First-principles data

* a single Co adatom on bare CoSi2(111), ending in a Si-Co-Si trilayer: r2SCAN+rVV10 distance to the closest Si atom at the energetically most favorable site 2.26 Å, adsorption height at the most stable site, measured from the clean surface's topmost atom 0.63 Å, net Bader charge at the lowest-energy adsorption site 0.01 e, size of the adatom's Hirshfeld spin moment at its lowest-energy binding site 1.68 Bohr magnetons
* single nickel adatom on the bare NiSi(010) surface indexed in the Pnma setting with b as the smallest lattice parameter: r2SCAN+rVV10 (remark: the thin slab distorts; the surface is metastable, as it has a lower form) closest Si separation at the diffusion saddle point (lowest-barrier hop) 2.13 Å, height above the topmost atom of the clean surface at the saddle point of the lowest-barrier hop 1.08 Å, Bader charge at the saddle point for the most favorable hop -0.32 e, magnitude of the adatom's Hirshfeld magnetic moment (spin only) at the easiest hop's transition state 0.00 Bohr magnetons
* isolated Ga adatom on the clean p(2×2) buckled-dimer Si(100) surface: r2SCAN+rVV10 (remark: may depend on the cell and k-mesh) distance to the closest Si atom at the energetically most favorable site 2.52 Å, adsorption height at the most stable site, measured from the clean surface's topmost atom 1.15 Å, net Bader charge at the lowest-energy adsorption site 0.31 e, size of the adatom's Hirshfeld spin moment at its lowest-energy binding site 0.00 Bohr magnetons